DFT results

Compound & Space group & Functional & Remark & Average electron effective mass [m_0] \\
\hline
BiGaO3 & R-3 & PBEsol & doubtful: it relaxed to a cell whose proportions differ from the given one's by over 8% & 0.95 \\